{"formula": "Li2BeZnP2", "sg": "P4/nmm, no. 129", "xc": "DFT-r2SCAN", "total magnetic moment per atom [Bohr magnetons per atom]": 0.00}
{"formula": "K2Na3IO6", "sg": "C2/m, no. 12", "xc": "r2SCAN+rVV10", "calculated band gap Eg [eV]": 2.92}
{"formula": "Y4PtGa12", "sg": "Im-3m, no. 229", "xc": "DFT-r2SCAN", "calculated band gap Eg [eV]": 0.00}
{"formula": "HfZnGeSi", "sg": "P4/nmm, no. 129", "xc": "DFT-r2SCAN", "mass density [g/cc]": 8.77, "formation energy with respect to competing phases [meV/atom]": 63, "E_coh [eV atom⁻¹]": 4.46, "density of states at the Fermi level [per eV per atom]": 0.22}
{"formula": "InTeI", "sg": "Pmn2_1, no. 31", "xc": "DFT-HSE06", "calculated band gap Eg [eV]": 2.31}
{"formula": "RbLiCd2Bi2", "sg": "P-3m1, no. 164", "xc": "DFT-HSE06", "calculated band gap Eg [eV]": 0.00}
{"formula": "Na5Bi2H", "sg": "Cm, no. 8", "xc": "DFT-r2SCAN", "ΔEf [eV atom⁻¹]": -0.38}
{"formula": "gallium monoselenide", "sg": "C2/m, no. 12", "xc": "r2SCAN+rVV10", "conduction-band density of states effective mass [m₀]": 0.31, "lightest principal electron mass [m₀]": 0.22, "electron effective mass in the heaviest direction [m₀]": 0.43, "vertical energy gap from the conduction band edge to the next band up [eV]": 0.63, "m*_DOS,h [m₀]": 0.60, "hole effective mass in the lightest direction [m₀]": 0.14, "expt.": "GaSe (phase not stated): electron mass 1.6 m_e (along c, indirect-gap conduction band minimum), hole mass 0.5 m_e (density-of-states, approximate value, p-type, Hall constant)"}